Calculated properties

Mo2Fe (Fmmm)
functional: vdW-DF
remark: doubtful: the cells may differ in a second way, such as a distortion that only some of them made, so their differences needn't come from the stated change
electronic density of states near the Fermi level (within about 0.4 eV): 1.037 states/eV per atom

Pd15AuSn4 (P4/mmm), neutral Pd vacancy (site 1 of 6), 40-atom cell
functional: DFT (PBEsol)
electronic density of states near the Fermi level (within about 0.4 eV): 0.585 states/eV per atom

Sc5ZrP6 (C2/m), neutral antisite zirconium on the scandium sublattice (site 2 of 3), 36-atom simulation cell
functional: optB86b-vdW
electronic density of states near the Fermi level (within about 0.4 eV): 0.247 states/eV per atom

Sn4GeSi9 (Cm)
functional: optPBE-vdW
electronic density of states near the Fermi level (within about 0.4 eV): 0.181 states/eV per atom

VSnO2 (R-3m), Pb substituting for Sn, 25% Pb
functional: HSE06 hybrid DFT
electronic density of states near the Fermi level (within about 0.4 eV): 0.108 states/eV per atom
spin polarisation in the vicinity of the Fermi level: 6.23 %
net μ_spin per cell: 7.984 μ_B
highest spin magnetic moment among all atomic sites: 1.701 μ_B

ZrMo2SiC4 (P3m1), zirconium-site indium, 1 out of 4
functional: HSE06 hybrid DFT
electronic density of states near the Fermi level (within about 0.4 eV): 0.278 states/eV per atom

Sc6NiGa2 (P-62m), neutral Ga-on-Sc antisite (13-fold site), 27-atom cell
functional: HSE06 hybrid DFT
electronic density of states near the Fermi level (within about 0.4 eV): 0.567 states/eV per atom
spin polarisation in the vicinity of the Fermi level: 26.93 %
highest spin magnetic moment among all atomic sites: 0.386 μ_B

Nb4InTe4Se4 (F-43m)
functional: HSE06 hybrid DFT
electronic density of states near the Fermi level (within about 0.4 eV): 0.602 states/eV per atom

Ca2RhAl3 (R-3m), calcium-site strontium, 1 out of 8
functional: HSE06 hybrid DFT
electronic density of states near the Fermi level (within about 0.4 eV): 0.401 states/eV per atom

Mo3Al2C (P4132)
functional: HISS
electronic density of states near the Fermi level (within about 0.4 eV): 0.447 states/eV per atom

Sr4Zn3Ge (Pmm2), neutral germanium vacancy, 32-atom simulation cell
functional: r²SCAN+D3(BJ)-ATM
electronic density of states near the Fermi level (within about 0.4 eV): 0.713 states/eV per atom

Y2MnS4 (Cmc21), As substituting for S (site 4 of 4), 1 in 16
functional: DFT (PBEsol)
remark: not the ground state; doubtful: the moment doesn't fit the electron count, so bands are partly filled on this k-mesh
electronic density of states near the Fermi level (within about 0.4 eV): 0.232 states/eV per atom
spin polarisation in the vicinity of the Fermi level: 68.29 %
net μ_spin per cell: 18.73 μ_B
highest spin magnetic moment among all atomic sites: 4.222 μ_B